DFT results

Q: What does PBEsol give for the (010) surface of Rh6Zn5B (Immm) (8.9 Å film)?
A: The γ_surf is 2.03 J m-2.

Task: estimate the PET-OMAD-S (machine-learned potential) result for a (0001)-oriented hexagonal InPt3 surface (P63/mmc, #194) (11.5 Å film).
Answer: γ_surf 1.34 J m-2

Q: What does PET-OMat-S (machine-learned potential) give for a (110)-oriented monoclinic manganese gallate surface (C2/m, #12) (11.5 Å film) (remark: not the ground state)?
A: The γ_surf is 0.80 J m-2.

Task: estimate the r2SCAN+D3(BJ)+SOC result for a (100)-oriented orthorhombic InSc2N3 surface (Pmmn, #59) (9.6 Å film).
Answer: γ_surf 2.80 J m-2

Q: What does TM give for the (11-20) surface of SrAuAs (P63/mmc) (11.1 Å film) (remark: doubtful: it includes the strain energy of another functional's geometry)?
A: The γ_surf is 0.93 J m-2.

Q: What does PBEsol+SOC give for a (100)-oriented monoclinic HgFeO surface (C2/m, #12) (4.3 Å film)?
A: The γ_surf is 0.64 J m-2.

Task: estimate the PBEsol result for a (11-20)-oriented rhombohedral InCu2IrSc4 surface (R-3m, #166) (7.0 Å film).
Answer: γ_surf 1.40 J m-2

Q: What does r²SCAN give for a (100)-oriented monoclinic FeTlS2 surface (C2/m, #12) (10.1 Å film) (remark: not the ground state; doubtful)?
A: The γ_surf is 0.24 J m-2.

Q: What does PET-OMat-S (machine-learned potential) give for the (100) surface of CaNi2SiAs (I4mm) (7.9 Å film)?
A: The γ_surf is 1.09 J m-2.

Task: estimate the LDA result for a (110)-oriented tetragonal RuTaZr surface (I4mm, #107) (11.3 Å film) (remark: doubtful: it includes the strain energy of another functional's geometry).
Answer: γ_surf 2.67 J m-2

Q: What does r²SCAN give for a (10-11)-oriented rhombohedral Sn4Cu2Pd surface (R-3m, #166) (3.7 Å film)?
A: The γ_surf is 0.64 J m-2.

Q: What does rigid-ion Morse (force field) give for the (010) surface of orthorhombic-I ZrO2 (Pbca) (15.1 Å film)?
A: The γ_surf is 2.87 J m-2.
Measurements on ZrO2 (amorphous) find a mean surface energy of 0.7 J/m² (surface enthalpy, derived from experimental data).

Q: What does LDA give for a (110)-oriented monoclinic ZrLaTe3 surface (C2/m, #12) (7.8 Å film) (remark: doubtful: it includes the strain energy of another functional's geometry)?
A: The γ_surf is 0.70 J m-2.

Q: What does HSE06 give for the (110) surface of LaScAgGa (F-43m) (7.6 Å film) (remark: doubtful: it includes the strain energy of another functional's geometry)?
A: The γ_surf is 1.01 J m-2.

Task: estimate the PET-OMat-S (machine-learned potential) result for a (010)-oriented monoclinic Zn6Cu2Mn surface (C2/m, #12) (3.8 Å film) (remark: not the ground state).
Answer: γ_surf 1.09 J m-2

Task: estimate the HISS result for a (010)-oriented orthorhombic zinc diphosphide surface (Pna21, #33) (10.2 Å film) (remark: doubtful: it includes the strain energy of another functional's geometry).
Answer: γ_surf 1.40 J m-2

Q: What does r²SCAN give for the (010) surface of Pd4CuSn (C2/m) (4.3 Å film)?
A: The γ_surf is 1.58 J m-2.

Task: estimate the r2SCAN+SOC result for a (11-20)-oriented hexagonal Sc4C2SbTe surface (P-6m2, #187) (6.9 Å film) (remark: doubtful: it includes the strain energy of another functional's geometry).
Answer: γ_surf 1.10 J m-2

Task: estimate the MS-PBEl result for a (001)-oriented monoclinic PtIrCa4 surface (C2/c, #15) (7.8 Å film) (remark: doubtful: it includes the strain energy of another functional's geometry).
Answer: γ_surf 0.81 J m-2

Task: estimate the PBEsol result for a (010)-oriented monoclinic AlGa5P4As2 surface (Cm, #8) (11.7 Å film).
Answer: γ_surf 0.76 J m-2

Task: estimate the vdW-DF2 result for a (010)-oriented monoclinic AlBa2 surface (C2/m, #12) (9.1 Å film) (remark: doubtful: it includes the strain energy of another functional's geometry).
Answer: γ_surf 0.29 J m-2

Task: estimate the HSE06 result for a (100)-oriented monoclinic ordered PbS0.2Te0.8 surface (C2/m, #12) (12.9 Å film).
Answer: γ_surf 0.26 J m-2

Task: estimate the r2SCAN+SOC result for a (001)-oriented orthorhombic Cu6Au5Pt surface (Immm, #71) (5.9 Å film) (remark: doubtful: it includes the strain energy of another functional's geometry).
Answer: γ_surf 1.40 J m-2

Q: What does SevenNet-l3i5 (machine-learned potential) give for a (100)-oriented tetragonal AgPd2Sr2 surface (P4/mbm, #127) (14.8 Å film)?
A: The γ_surf is 0.48 J m-2.